Simulation summary

Crystal; System; Functional; Remark; Oxygen-17 quadrupolar coupling C_Q [MHz]
amorphous phase of InGaZnO4 (270 K/ps quench); O atom (bonded to 4 In at 2.18 to 2.27 Å), sample 8, generated by quenching, no defect introduced; HSE06 on r2SCAN geometries; "such values missed their lab check; a learned potential made the glass"; -2.18